DFT results

Si7C (I-42m)
functional: HSE06 hybrid DFT
computed band gap: 0.98 eV